At the r2SCAN level, tetragonal LaY5Ag4 (space group P4/mmm, No. 123) shows a L* of 79, a CIE a* of 0.00, a yellowness (b*) of 8 and a colour coordinate C* (CIELAB) of 8. At the r2SCAN+rVV10 level, trigonal Sr3Au2Zn2Sb4 (space group P-3m1, No. 164) shows a L* of 76, a CIE a* of -3, a yellowness (b*) of 4 and a colour coordinate C* (CIELAB) of 5. According to r2SCAN+U, Ba2BiMnO6 (space group Fm-3m) has a L* of 60, a CIE a* of -4, a yellowness (b*) of 17 and a colour coordinate C* (CIELAB) of 17. At the r2SCAN level, trigonal W2Mo (space group P-3m1, No. 164) shows a L* of 80, a CIE a* of 0.00, a yellowness (b*) of 2 and a colour coordinate C* (CIELAB) of 2. At the r2SCAN level, monoclinic Hf2Se3 (space group P21/m, No. 11) shows a L* of 54, a CIE a* of 5, a yellowness (b*) of -10 and a colour coordinate C* (CIELAB) of 11. According to r2SCAN, orthorhombic LuCoIr2B2 (space group Cmmm, No. 65) has a L* of 78, a CIE a* of -2, a yellowness (b*) of 7 and a colour coordinate C* (CIELAB) of 8. At the r2SCAN level, LaRh2Ga (space group Pmmn) shows a L* of 79, a CIE a* of 1, a yellowness (b*) of 4 and a colour coordinate C* (CIELAB) of 4. According to r2SCAN, tetragonal La2MgAu3Al4 (space group P-4m2, No. 115) has a L* of 76, a CIE a* of -2, a yellowness (b*) of -1 and a colour coordinate C* (CIELAB) of 3. According to r2SCAN, orthorhombic LaTa4Ge2 (space group Cmmm, No. 65) has a L* of 76, a CIE a* of 0.00, a yellowness (b*) of 3 and a colour coordinate C* (CIELAB) of 3. At the r2SCAN level, monoclinic Ba2Ag2Al (space group C2/c, No. 15) shows a L* of 83, a CIE a* of -3, a yellowness (b*) of 11 and a colour coordinate C* (CIELAB) of 12. At the r2SCAN+rVV10 level, hexagonal Ca2Os2I (space group P63/mmc, No. 194) shows a L* of 61, a CIE a* of 0.00, a yellowness (b*) of 5 and a colour coordinate C* (CIELAB) of 5. At the r2SCAN level, orthorhombic Sr2Cu3Au (space group Fmmm, No. 69) shows a L* of 76, a CIE a* of 1, a yellowness (b*) of 0.00 and a colour coordinate C* (CIELAB) of 2. At the r2SCAN+U level, Sr2CoFeO6 (space group Cmmm) shows a L* of 65, a CIE a* of 6, a yellowness (b*) of -4 and a colour coordinate C* (CIELAB) of 7. According to r2SCAN, V3WMo8 (space group Immm) has a L* of 81, a CIE a* of -1, a yellowness (b*) of 0.00 and a colour coordinate C* (CIELAB) of 1. According to r2SCAN, Ca2Ga3Si (space group Cm) has a L* of 76, a CIE a* of 1, a yellowness (b*) of -9 and a colour coordinate C* (CIELAB) of 9. According to r2SCAN, tetragonal TaNbCrMn (space group P4mm, No. 99) has a L* of 80, a CIE a* of 0.00, a yellowness (b*) of -3 and a colour coordinate C* (CIELAB) of 3. According to r2SCAN, tetragonal Cu2Au3Ge (space group P4/mmm, No. 123) has a L* of 87, a CIE a* of 0.00, a yellowness (b*) of 7 and a colour coordinate C* (CIELAB) of 7. At the r2SCAN level, tetragonal TlCu2Se2 (space group I4/mmm, No. 139) shows a L* of 63, a CIE a* of -3, a yellowness (b*) of 1 and a colour coordinate C* (CIELAB) of 4. According to r2SCAN, hexagonal Ta2Co3P (space group P63/mmc, No. 194) has a L* of 77, a CIE a* of 5, a yellowness (b*) of 1 and a colour coordinate C* (CIELAB) of 5. At the r2SCAN level, monoclinic CuNiSe4 (space group C2/m, No. 12) shows a L* of 87, a CIE a* of -1, a yellowness (b*) of 6 and a colour coordinate C* (CIELAB) of 6. At the r2SCAN level, tetragonal La2NiPt3Sb4 (space group P-4m2, No. 115) shows a L* of 76, a CIE a* of 0.00, a yellowness (b*) of 5 and a colour coordinate C* (CIELAB) of 5. According to r2SCAN, V2IrC (space group R-3m) has a L* of 83, a CIE a* of 0.00, a yellowness (b*) of -1 and a colour coordinate C* (CIELAB) of 1. According to r2SCAN, tetragonal Sc2RhIr (space group P4/mmm, No. 123) has a L* of 77, a CIE a* of 5, a yellowness (b*) of 24 and a colour coordinate C* (CIELAB) of 25. According to r2SCAN, orthorhombic HfNb2As (space group Cmcm, No. 63) has a L* of 77, a CIE a* of -1, a yellowness (b*) of 2 and a colour coordinate C* (CIELAB) of 2. According to r2SCAN+rVV10, orthorhombic BaRh2Bi2 (space group Fddd, No. 70) has a L* of 72, a CIE a* of 2, a yellowness (b*) of 7 and a colour coordinate C* (CIELAB) of 7. According to r2SCAN, Pt5GaBi (space group P4/mmm) has a L* of 85, a CIE a* of -3, a yellowness (b*) of 3 and a colour coordinate C* (CIELAB) of 4. At the r2SCAN level, monoclinic La3InO3 (space group C2/m, No. 12) shows a L* of 65, a CIE a* of 6, a yellowness (b*) of 3 and a colour coordinate C* (CIELAB) of 7. At the r2SCAN level, monoclinic Ta2Rh2Pt (space group C2/m, No. 12) shows a L* of 80, a CIE a* of 0.00, a yellowness (b*) of 1 and a colour coordinate C* (CIELAB) of 1. According to r2SCAN, Cu5Si (space group Cm) has a L* of 84, a CIE a* of 4, a yellowness (b*) of 5 and a colour coordinate C* (CIELAB) of 6. According to r2SCAN, tetragonal CaNi2GeAs (space group I4mm, No. 107) has a L* of 69, a CIE a* of 5, a yellowness (b*) of -6 and a colour coordinate C* (CIELAB) of 8. According to r2SCAN, tetragonal Pt6AgSn (space group P4/mmm, No. 123) has a L* of 84, a CIE a* of 0.00, a yellowness (b*) of 5 and a colour coordinate C* (CIELAB) of 5. At the r2SCAN level, orthorhombic Zn5Ga2 (space group Ibam, No. 72) shows a L* of 93, a CIE a* of 0.00, a yellowness (b*) of 0.00 and a colour coordinate C* (CIELAB) of 0.00.